Computed values

- PbSnO2 (Cmc21, orthorhombic), 1.5 GPa: PBE+rVV10L calculated band gap 1.33 eV
- CaPbO2 (Pmma, orthorhombic): revPBE+D3(BJ) mean electron mass 0.21 electron masses